CCSD(T)//ωB97X-D3(BJ) gives the gas-phase ion-pair formation e⁻ + RhH(CO)3 → Rh(CO)3⁺ + H⁻ + e⁻ (remark: not checked against measurements) a 0 K thermochemical threshold energy of 9.76 eV.

PBE0-D3(BJ)//ωB97X-D3(BJ) gives the gas-phase dissociative electron attachment e⁻ + Fe(C4H6)(CO) → Fe(CO)⁻ + 1,3-C4H6 (ligand: butadiene) (remark: not checked against measurements) a 0 K thermochemical threshold energy of 1.43 eV.

PBE0-D3(BJ)//ωB97X-D3(BJ) predicts that the gas-phase dissociative ionization e⁻ + LiMe → Li⁺ + CH3 + 2 e⁻ (remark: not checked against measurements) has a 0 K thermochemical threshold energy of 7.41 eV.

r2SCAN-D4//ωB97X-D3(BJ) gives the gas-phase dissociative ionization e⁻ + AsClBr2 → AsBr2 + Cl⁺ + 2 e⁻ (remark: not checked against measurements) a 0 K thermochemical threshold energy of 16.14 eV.

r2SCAN-D4//ωB97X-D3(BJ) gives the gas-phase ion-pair dissociation e⁻ + RuOI → RuO⁺ + I⁻ + e⁻ (remark: not checked against measurements; a ground state's spin is unsure) a 0 K thermochemical threshold energy of 8.75 eV.

PBE0-D3(BJ)//ωB97X-D3(BJ) predicts that electron-induced heterolytic cleavage of an isolated As2H4 molecule into AsH2⁺ and AsH2⁻ ions (parent molecule: diarsane) (remark: not checked against measurements) has a 0 K thermochemical threshold energy of 10.40 eV.

r2SCAN-D4//ωB97X-D3(BJ) predicts that the gas-phase dissociative electron attachment e⁻ + TiCl4(CO) → TiCl4⁻ + CO (remark: not checked against measurements) has a 0 K thermochemical threshold energy of -2.42 eV.

PBE0-D3(BJ)//ωB97X-D3(BJ) gives F atom elimination from AsF2 upon gas-phase electron capture to leave the AsF⁻ anion (remark: not checked against measurements) a 0 K thermochemical threshold energy of 3.50 eV.

r2SCAN-D4//ωB97X-D3(BJ) predicts that the gas-phase dissociative ionization e⁻ + SiHEt → SiH + C2H5⁺ + 2 e⁻ (remark: not checked against measurements) has a 0 K thermochemical threshold energy of 11.02 eV.

B2GP-PLYP-D3(BJ)//ωB97X-D3(BJ) gives the gas-phase dissociative electron attachment e⁻ + MgH(iPr) → MgH⁻ + iPr (remark: not checked against measurements) a 0 K thermochemical threshold energy of 1.42 eV.

ωB97M-V//ωB97X-D3(BJ) predicts that the gas-phase DEA channel SiCl3(NH3) + e⁻ → SiCl2(NH3)⁻ (as loosely bound fragments) + Cl (remark: not checked against measurements) has a 0 K thermochemical threshold energy of 1.71 eV.

CCSD(T)//ωB97X-D3(BJ) gives the dissociative (e,2e) reaction of gas-phase PFBr2 leading to neutral PBr2 and the F⁺ ion (remark: not checked against measurements) a 0 K thermochemical threshold energy of 22.19 eV.

CCSD(T)//ωB97X-D3(BJ) gives the gas-phase dissociative ionization e⁻ + CF3CHO → CF3⁺ + HCO + 2 e⁻ (parent molecule: trifluoroacetaldehyde) a 0 K thermochemical threshold energy of 12.57 eV.

r2SCAN-D4//ωB97X-D3(BJ) gives the gas-phase ion-pair formation e⁻ + SnH3Me → SnH2Me⁺ + H⁻ + e⁻ (remark: not checked against measurements) a 0 K thermochemical threshold energy of 9.66 eV.

PBE0-D3(BJ)//ωB97X-D3(BJ) predicts that O atom elimination from IrO2F upon gas-phase electron capture to leave the IrOF⁻ anion (remark: not checked against measurements) has a 0 K thermochemical threshold energy of 1.79 eV.

r2SCAN-D4//ωB97X-D3(BJ) gives the gas-phase dissociative electron attachment e⁻ + CF3CH=CHCF3 → CF3CHCH⁻ + CF3 (parent molecule: (E)-1,1,1,4,4,4-hexafluoro-2-butene) (remark: not checked against measurements) a 0 K thermochemical threshold energy of 2.88 eV.

CCSD(T)//ωB97X-D3(BJ) gives electron-impact cracking of MnOCl gas to MnO⁺ + Cl + 2e⁻ (remark: not checked against measurements) a 0 K thermochemical threshold energy of 12.38 eV.

CCSD(T)//ωB97X-D3(BJ) gives F atom elimination from PF5 upon gas-phase electron capture to leave the PF4⁻ anion (remark: not checked against measurements) a 0 K thermochemical threshold energy of 2.66 eV.

B2GP-PLYP-D3(BJ)//ωB97X-D3(BJ) gives the gas-phase ion-pair dissociation e⁻ + CrCl4 → CrCl3⁺ + Cl⁻ + e⁻ (remark: not checked against measurements; spin-contaminated) a 0 K thermochemical threshold energy of 9.14 eV.

CCSD(T)//ωB97X-D3(BJ) predicts that the gas-phase dissociative ionization e⁻ + AlMeI → AlMe + I⁺ + 2 e⁻ (remark: not checked against measurements) has a 0 K thermochemical threshold energy of 12.32 eV.

PBE0-D3(BJ)//ωB97X-D3(BJ) gives the gas-phase ion-pair formation e⁻ + MoH6 → MoH5⁺ (rearranged) + H⁻ + e⁻ (remark: not checked against measurements) a 0 K thermochemical threshold energy of 9.35 eV.

ωB97M-V//ωB97X-D3(BJ) gives the gas-phase dissociative ionization e⁻ + NbOBr3 → NbOBr2⁺ + Br + 2 e⁻ (remark: not checked against measurements) a 0 K thermochemical threshold energy of 12.21 eV.

ωB97M-V//ωB97X-D3(BJ) predicts that the gas-phase ion-pair dissociation e⁻ + MoOCl2 → MoOCl⁺ + Cl⁻ + e⁻ (remark: not checked against measurements) has a 0 K thermochemical threshold energy of 9.08 eV.

r2SCAN-D4//ωB97X-D3(BJ) predicts that the gas-phase ion-pair formation e⁻ + FeH(CO) → Fe(CO)⁺ + H⁻ + e⁻ (remark: not checked against measurements) has a 0 K thermochemical threshold energy of 9.49 eV.

ωB97M-V//ωB97X-D3(BJ) predicts that the electron-induced heterolytic cleavage MoH2Cl → MoH2⁺ + Cl⁻ with isomerization of the cation in the gas phase (remark: not checked against measurements) has a 0 K thermochemical threshold energy of 7.39 eV.

ωB97M-V//ωB97X-D3(BJ) predicts that the gas-phase dissociative electron attachment e⁻ + GaEtCl → GaCl + C2H5⁻ (remark: not checked against measurements) has a 0 K thermochemical threshold energy of 0.88 eV.

PBE0-D3(BJ)//ωB97X-D3(BJ) predicts that the gas-phase dissociative electron attachment e⁻ + WF → W + F⁻ (remark: not checked against measurements; a ground state's spin is unsure) has a 0 K thermochemical threshold energy of 2.03 eV.

CCSD(T)//ωB97X-D3(BJ) predicts that the gas-phase dissociative electron attachment e⁻ + SiMe(OEt) → Si(OEt)⁻ + CH3 (remark: not checked against measurements) has a 0 K thermochemical threshold energy of 2.69 eV.

PBE0-D3(BJ)//ωB97X-D3(BJ) gives the gas-phase dissociative ionization e⁻ + GeH3(OiPr) → GeH2(OiPr)⁺ + H + 2 e⁻ (remark: not checked against measurements) a 0 K thermochemical threshold energy of 10.45 eV.

CCSD(T)//ωB97X-D3(BJ) gives electron-impact dissociative attachment of FeCl3 gas forming FeCl2 and Cl⁻ (remark: not checked against measurements) a 0 K thermochemical threshold energy of -1.08 eV.

B2GP-PLYP-D3(BJ)//ωB97X-D3(BJ) gives the gas-phase DEA pathway of MnI(CO)4 with MnI(CO)3⁻ as the ionic fragment and CO as the neutral fragment (remark: not checked against measurements; the double hybrid and the other functionals disagree; spin-contaminated) a 0 K thermochemical threshold energy of -0.18 eV.

ωB97M-V//ωB97X-D3(BJ) gives the dissociative (e,2e) reaction of gas-phase IF4 leading to neutral IF3 and the F⁺ ion (remark: not checked against measurements) a 0 K thermochemical threshold energy of 19.25 eV.